Computed values

- monoclinic BeHg5Te6 (Cm, #8), (010) surface, slab thickness = 20.2 Å: SCAN (remark: doubtful: it includes the strain energy of another functional's geometry) γ_surf 0.13 J/m²
- monoclinic Ge3Se4 (C2/m, #12), (110) surface, slab thickness = 14.3 Å: HSE06 (remark: doubtful: it includes the strain energy of another functional's geometry) γ_surf -0.02 J/m²
- TaNb2Rh3 (P4/mmm), neutral Ta vacancy, 24-atom cell, from the pure elements: SCAN+rVV10 (remark: doubtful: it includes the strain energy of another functional's geometry) formation energy 2.34 eV
- Zr3TiMoC5 (Cm), neutral C vacancy (site 5 of 5), 30-atom cell, from the pure elements: r2SCAN formation energy -0.57 eV
- tetragonal AgCu2 (I4/mmm, #139), (110) surface, slab thickness = 3.8 Å: HSE06 work function Φ 4.45 eV
- cubic Pd3In (Pm-3m, #221), substitutional Ru impurity at the In site (Ru_In), 1 of 8 replaced: PBEsol unit cell dimension a 3.955 Å, avg. dopant–NN distance (12 neighbors) 2.743 Å, change in average atomic volume -1.124 %
- In3Al2PSb4 (Cm): r2SCAN unit cell dimension a 14.67 Å, b lattice parameter 4.418 Å, lattice parameter c 10.82 Å
- Fe3CoNi6 (P21/m): r2SCAN heat of formation -0.08 eV/atom
- cubic Mg2NiCu (Fm-3m, #225): r2SCAN unit cell dimension a 6.128 Å, D_calc 4.932 g/cc, average nearest-neighbor distance ⟨dNN⟩ 2.653 Å, smallest interatomic separation 2.653 Å
- cubic Ti2CoCu (Fm-3m, #225), (110) surface, slab thickness = 6.3 Å: HSE06 work function Φ 4.11 eV
- tetragonal La2Rh4AlGe3 (P-4m2, #115), neutral Al-on-La antisite defect (Al_La), 40 atoms/cell: r2SCAN average displacement of first-nearest-neighbor atoms away from the defect site -0.046 Å, displacement d_max of the most displaced host atom 0.268 Å
- orthorhombic CdHg3ZnTe5 (Imm2, #44), (100) surface, slab thickness = 4.5 Å: HLE16 conduction band minimum below the vacuum level 4.58 eV
- orthorhombic LiCe2O3H (Immm, #71), (100) surface, slab thickness = 5.2 Å: PBEsol γ_surf 1.27 J/m²
- rhombohedral LaNiAl4Ge2 (R-3m, #166), (10-10) surface, slab thickness = 5.9 Å: PBEsol work function Φ 4.07 eV
- orthorhombic Mn2Fe4GeGa (Amm2, #38): MS-PBEl density of states N(E) averaged over approximately EF ± 0.4 eV 0.639 states/eV per atom, electron spin polarization in an energy window around EF 17.89 %, maximum site-projected spin moment 2.470 μB
- tetragonal Ta2Si (I4/mcm, #140), substitutional Nb impurity at the Si site (Nb_Si), 1 of 8 replaced: PBEsol density of states N(E) averaged over approximately EF ± 0.4 eV 0.738 states/eV per atom
- cubic Mg2RuH6 (Fm-3m, #225), neutral vacancy on the Ru sublattice (V_Ru), 72-atom cell, chemical potentials of the pure elements: vdW-DF-cx (remark: doubtful: it includes the strain energy of another functional's geometry) formation energy 7.06 eV
- 1T-NbTe2, substitutional Bi impurity at the Nb site (Bi_Nb), dopant: Bi, 11.1%: HSE06+D3(BJ) (remark: doubtful: the cells may differ in a second way, such as a distortion that only some of them made, so their differences needn't come from the stated change) density of states N(E) averaged over approximately EF ± 0.4 eV 0.364 states/eV per atom
- L12 CrPt3 (Pm-3m), Pd substituting for Cr, 1 in 8: r2SCAN density of states N(E) averaged over approximately EF ± 0.4 eV 1.151 states/eV per atom, electron spin polarization in an energy window around EF 39.95 %, total spin moment per cell 20.26 μB, maximum site-projected spin moment 3.200 μB
- gamma-InSe (R3m): r2SCAN calculated max. energy gap near EF 0.857 eV, calculated energy gap between occupied and unoccupied states 0.857 eV; vs observed: band gap 1.32 eV (rhombohedral, indirect)
- rhombohedral ZrV3C4 (R-3m, #166), neutral vacancy on the C sublattice (v_C) (next to 3 V and 3 Zr), 32 atoms/cell: OFR2 density of states N(E) averaged over approximately EF ± 0.4 eV 0.507 states/eV per atom
- tetragonal Cu2CdSiS4 (I-42m, #121), (100) surface, slab thickness = 5.4 Å: r2SCAN calculated bandgap 1.12 eV; vs observed: bulk Cu2CdSiS4 (orthorhombic, Pmn21): band gap 2.45 eV
- monoclinic Au4AgIn (C2/m, #12): N12 average volume per atom 17.9 Å³ per atom
- Mg8La, (110)-oriented slab, ~14 Å slab cut parallel to {100} of the cubic parent structure, with Cd occupying the outermost Mg sites: r2SCAN work function Φ 3.77 eV